DFT results

Calculations on cleavage fracture on (311) planes in MgAl2O4 in Fd-3m, No. 227 (spinel structure, a cut that shares one atomic plane's atoms between the two sides, with O outermost on both sides) with r2SCAN yield a P-wave modulus perpendicular to the plane of 346 GPa.